DFT results

1. perovskite BaZrO3:Ca (4 Ca_Ba per 8 f.u.), one quasi-random cell, stress-free, space group Pm, pseudocubic axes a ≤ b ≤ c, single domain at 0 K and fixed strain: r2SCAN+rVV10 with PBEsol's Born charges and ε∞ (remark: not checked against measurements; the perovskite cell's tilts and polarity may come from its cation order; seems to include a switch that may be irreversible; the cell is polar, so this may be a frozen ferroelectric's response) dielectric constant along b between fields of ±1 MV/cm 121, induced polarisation along the b axis at 1 MV/cm, in the stiffer sense 5.63 μC/cm2, energy storage density at 1 MV/cm along b, in the stiffer direction 3.05 J/cm³, b-axis polarization induced by a 1 MV/cm field of the softer polarity 15.54 μC/cm2, stored energy density at 1 MV/cm along the b axis for the softer field polarity 0.88 J/cm³
2. alpha-AlF3, B_F: r²SCAN (remark: this charge state isn't settled) B–F nearest-neighbour bond length for charge 0 1.58 Å, B off-site displacement, q = 0 0.73 Å, B–Al nearest-neighbour bond length for charge -2 2.12 Å, B off-site displacement, q = -2 1.06 Å, B–Al nearest-neighbour bond length for charge -3 2.06 Å, B off-site displacement, q = -3 1.04 Å
3. tetragonal (P42/nmc) Hf0.5Zr0.5O2 with uncompensated vacancies on 1.56% of the O sites, clamped to the polar phase's (111) plane at +2% biaxial strain, in its own lowest orientation, one quasi-random Hf16Zr16O63 cell: r2SCAN+rVV10 (remark: not checked against measurements; the tetragonal cell is distorted, and is tetragonal only on average) shortest pseudocubic lattice parameter 5.092 Å, intermediate edge length of the pseudocubic cell 5.095 Å, longest cell edge in the pseudocubic setting 5.235 Å
4. gas-phase reaction BMe2(OtBu) → BMe2 + OtBu: a collision-limit estimate on CCSD(T)//PBE0-D3(BJ) (remark: not checked against measurements) log₁₀ of the upper-bound high-pressure-limit rate coefficient in s⁻¹ at 200 °C -42.7, log₁₀ of the upper-bound high-pressure-limit rate coefficient in s⁻¹ at 300 °C -31.8, log₁₀ of the upper-bound high-pressure-limit rate coefficient in s⁻¹ at 400 °C -24.1